First-principles data

At the DFT (r2SCAN) level, BAsO3 (space group Cc) shows a density of 3.12 g/cm³ and a cohesive energy of 5.39 eV/atom.
At the DFT (r2SCAN) level, Sn2CaBaTe2O12 (space group P21) shows a density of 6.00 g/cm³, an energy above competing phases of 72 meV/atom and a cohesive energy of 4.61 eV/atom.
At the DFT (r2SCAN) level, CuCaP (space group P63/mmc) shows a density of 4.07 g/cm³, an energy above competing phases of -133 meV/atom and a cohesive energy of 4.13 eV/atom.
According to DFT (r2SCAN), LaSiO (space group R-3m) has a density of 5.01 g/cm³, an energy above competing phases of 20 meV/atom and a cohesive energy of 6.11 eV/atom.
According to DFT (r2SCAN), Ta4Hf4Ba3O21 (space group P3c1) has a density of 7.99 g/cm³, an energy above competing phases of 24 meV/atom and a cohesive energy of 7.31 eV/atom.
At the r2SCAN+rVV10 level, Al3Ge10P3 (space group Pmm2) shows a density of 4.28 g/cm³, an energy above competing phases of 51 meV/atom and a cohesive energy of 4.13 eV/atom.
According to DFT (r2SCAN), B2P2O7F2 (space group C2) has a density of 2.66 g/cm³, an energy above competing phases of 17 meV/atom and a cohesive energy of 5.68 eV/atom.
According to DFT (r2SCAN), ZnCd3Au4 (space group Pmma) has a density of 13.71 g/cm³, an energy above competing phases of 3 meV/atom, a cohesive energy of 2.51 eV/atom and a states at Fermi level of 0.24 per eV per atom.
At the DFT (r2SCAN) level, Ir2Te5 (space group P-1) shows a density of 9.79 g/cm³, an energy above competing phases of 48 meV/atom, a cohesive energy of 3.93 eV/atom and a states at Fermi level of 0.44 per eV per atom.
According to r2SCAN+U, Cu2BaO4 (space group Pnma) has a density of 4.97 g/cm³ and an energy above competing phases of 32 meV/atom.
According to DFT (r2SCAN), Be3Ti2Si (space group Pmna) has a density of 3.63 g/cm³, a cohesive energy of 4.69 eV/atom and a states at Fermi level of 0.308 per eV per atom.
According to DFT (r2SCAN), In4S3 (space group P42/m) has a density of 4.72 g/cm³, an energy above competing phases of 60 meV/atom and a cohesive energy of 3.18 eV/atom.
According to DFT (r2SCAN), PbPd2Dy2 (space group P4/mbm) has a density of 11.18 g/cm³ and a states at Fermi level of 0.507 per eV per atom.
According to r2SCAN+rVV10, RhInS3 (space group R3c) has a density of 5.57 g/cm³, an energy above competing phases of 85 meV/atom and a cohesive energy of 4.16 eV/atom.
According to DFT (r2SCAN), Cu2Si2As3P (space group C2) has a density of 4.65 g/cm³, an energy above competing phases of 51 meV/atom, a cohesive energy of 3.72 eV/atom and a states at Fermi level of 0.51 per eV per atom.
According to DFT (r2SCAN), W3FeB3 (space group Cmcm) has a density of 14.69 g/cm³, an energy above competing phases of 5 meV/atom, a cohesive energy of 7.11 eV/atom and a states at Fermi level of 0.37 per eV per atom.